DFT results

* Ga4Al4P5As3 in Pmm2, neutral P-on-Ga antisite (site 2 of 4), 32-atom cell, from the pure elements: optPBE-vdW (remark: doubtful: it includes the strain energy of another functional's geometry) defect formation energy 2.5 eV
* CoAg2Al2 in Fmmm: WC magnetization M 0.3 μ_B/atom
* Al1 In3 N6 Sc2 in No. 8, neutral aluminum-on-indium antisite (site 2 of 3), 24-atom supercell: DFT-PBEsol computed largest spacing between adjacent energy levels near the Fermi level 1.520 eV, computed energy gap between occupied and unoccupied states 1.520 eV
* Sr2SnO4 (strontium orthostannate) in No. 138, phosphorus substituting for oxygen (site 2 of 3), site fraction 1/16: DFT (r2SCAN) ΔE_sub 7.4 eV
* Fe5Pt3PdNi in P4mm, (110) surface, 3.8 Å film: DFT-PBEsol average nearest-neighbor distance 2.481 Å, vertical distance between the film's topmost and bottommost nuclei 1.894 Å, shortest interatomic contact 2.337 Å
* As2 In3 P1 in No. 44: DFT (r2SCAN) electron effective mass 0.03 mₑ
* GdB2 (gadolinium diboride), (11-20) film, t ≈ 8 Å, outermost Gd atoms replaced with Sc: hybrid DFT (HSE06) N(E) within ~0.2 eV of E_F 0.247 states/eV per atom, spin polarization around the Fermi energy -34.99 %, maximum local spin moment 7.110 μB
* Mo4 Nb1 W1 (010) surface in No. 35, thickness t = 8.9 Å: MACE-MPA-0 (machine-learned potential) γ_surf 2.8 J/m²